[LDA] tetragonal CuKN2Ti (P-4m2), +1% biaxial strain parallel to (001): hole effective mass m_h* harmonically averaged over directions = 1.324 mₑ
[PBE+D3(BJ)] rock-salt barium selenide, at 0.5 GPa: hole effective mass m_h* harmonically averaged over directions = 0.459 mₑ
[PBE] monoclinic Cr2FeKO8 (C2/m), +1% biaxial strain parallel to (001): hole effective mass m_h* harmonically averaged over directions = 2.868 mₑ, maximum site-projected spin moment = 3.887 μB, strain energy per atom = 0.608 meV/atom, mean in-plane stress (negative in compression) = 0.791 GPa
[PBE+D3] rhombohedral AlInN2 (R3m): hole effective mass m_h* harmonically averaged over directions = 0.315 mₑ
[r²SCAN+D3(BJ)] K2ClBr (R-3m), +1% biaxial strain in the (0001) plane, other dimensions held (remark: doubtful): hole effective mass m_h* harmonically averaged over directions = 1.814 mₑ
[PBE] tetragonal Hf2KO6Y (P4/mmm): hole effective mass m_h* harmonically averaged over directions = 1.609 mₑ
[r²SCAN] rock-salt lithium iodide (remark: doubtful): hole effective mass m_h* harmonically averaged over directions = 0.825 mₑ
[PBE+D3] zinc-blende aluminium phosphide: hole effective mass m_h* harmonically averaged over directions = 0.350 mₑ
[PBEsol] tetragonal HfSe4Zr (P4/nbm) (remark: doubtful: the gap is so narrow that the bands may be inverted): hole effective mass m_h* harmonically averaged over directions = 0.152 mₑ
[r²SCAN] orthorhombic CdMgS4Zn2 (Amm2), +1.2% biaxial strain parallel to (010): hole effective mass m_h* harmonically averaged over directions = 0.474 mₑ, strain energy per atom = 2.129 meV/atom, mean in-plane stress (negative in compression) = 1.427 GPa
[LAK] PbFCl-type lanthanum oxychloride, +4.5% biaxial strain parallel to (100) (remark: doubtful): hole effective mass m_h* harmonically averaged over directions = 1.419 mₑ
[GLLB-SC] GeC3O8 (C2), +4.5% biaxial strain in the (001) plane: hole effective mass m_h* harmonically averaged over directions = 2.067 mₑ
[PBEsol] rhombohedral BrIKLi (R3m), at 1.5 GPa (remark: doubtful): hole effective mass m_h* harmonically averaged over directions = 0.807 mₑ
[r²SCAN] Sc4Al3N7 (R-3m), -2% biaxial strain in the (0001) plane: hole effective mass m_h* harmonically averaged over directions = 0.493 mₑ, strain energy per atom = 15.43 meV/atom, mean in-plane stress (negative in compression) = -12.33 GPa
[PBEsol] orthorhombic MgO4SnZn (Imma), at 6 GPa (remark: doubtful): hole effective mass m_h* harmonically averaged over directions = 1.496 mₑ
[LDA] Y3BiO4Se2 (Amm2), -1% biaxial strain in the (010) plane: hole effective mass m_h* harmonically averaged over directions = 0.561 mₑ, strain energy per atom = 2.057 meV/atom, mean in-plane stress (negative in compression) = -1.981 GPa
[PBEsol] orthorhombic C2O6Sn (C222): hole effective mass m_h* harmonically averaged over directions = 2.292 mₑ
[PBE+D3(BJ)] HfSn3S2Se6 (P3m1), +1.6% biaxial strain in the (0001) plane (remark: doubtful): hole effective mass m_h* harmonically averaged over directions = 0.538 mₑ
[PBEsol] monoclinic AlGaO3 (Cm): hole effective mass m_h* harmonically averaged over directions = 3.464 mₑ
[r²SCAN] YScIn2N4 (Cm), +1.5% shear strain between [001] and [010] (remark: doubtful): hole effective mass m_h* harmonically averaged over directions = 0.574 mₑ
[PBE] ferroelectric lithium tantalate, +1.5% [11-20] uniaxial strain (remark: doubtful): hole effective mass m_h* harmonically averaged over directions = 2.187 mₑ
[PBEsol+D3] defect chalcopyrite cadmium thioaluminate (I-4), +2.4% biaxial strain parallel to (110) (remark: doubtful): hole effective mass m_h* harmonically averaged over directions = 1.528 mₑ
[PBEsol] rhombohedral Ag3AsO3 (R3c), -2% biaxial strain parallel to (0001): hole effective mass m_h* harmonically averaged over directions = 1.161 mₑ, strain energy per atom = 3.864 meV/atom, mean in-plane stress (negative in compression) = -2.110 GPa
[r²SCAN] monoclinic Al2InN5Sc2 (C2/c) (remark: doubtful): hole effective mass m_h* harmonically averaged over directions = 0.549 mₑ